An F atom (bonded to Al of the surface; one of 2 alike) of reacted F2 (split into 2 × F (on Al)) on clean Al(111) surface (surface coverage 0.91 nm⁻²) was studied in PBEsol ΔSCF on r2SCAN+rVV10 geometries (remark: not checked against measurements; other products may be lower), where its F 1s XPS BE shift (ref. F bonded to F in F2 gas, adsorbate-free surface WF added) equals -8.85 eV. A Ba–F defect pair (Ba(Hf)–F(O)) in monoclinic HfO2 [P21/c] (charge -1, on the O site with 3 Hf at 2.04 to 2.14 Å, atom: F with 2 Hf at 2.05 to 2.19 Å, 2 O at 2.39 to 2.56 Å and 1 Ba at 2.42 Å, part of the defect) was studied in PBEsol ΔSCF on r2SCAN geometries (remark: such values missed their lab check, which had only other elements), where its ΔEB(F 1s) relative to F_O (q = +1) equals -0.73 eV.